With r2SCAN, we obtain for LaOs4As12 (Im-3, No. 204) a L* of 73, an a* of 1, a b* coordinate in CIELAB colour space of -3 and a colour coordinate C* (CIELAB) of 3.